DFT results

DFT-PBEsol run on orthorhombic Ir3AgCu4 [Pmm2, No. 25] finished: ΔE_f = 0.18 eV atom⁻¹